Calculated properties

With r²SCAN, we obtain for Ru diffusion along the Σ3(112)[1-10] symmetric tilt GB in fcc Rh (remark: this method missed its lab check) a migration barrier of the pair of substitutional Ru and a vacancy on Rh sites (along [1-10]) of 1.19 eV, a migration barrier of the pair of substitutional Ru and a vacancy on Rh sites (along [11-1]) of 1.23 eV, a migration barrier of the Ru interstitial or interstitialcy (along [1-10]) of 0.86 eV and a migration barrier of the Ru interstitial or interstitialcy (along [11-1]) of 0.86 eV.